Within at 0 K, r2SCAN, vanadium dioxyfluoride (space group P1, #1) is found to have a largest clamped electro-optic coefficient of 77.29 pm/V, a clamped (n³r)_max of 958.9 pm/V and a largest clamped electro-optic figure of merit n³r/ε with ε along the field of 39.12 pm/V.
Within HSE06, antifluorite lithium selenide (space group Fm-3m, #225) is found to have a computed band gap E_g of 3.81 eV.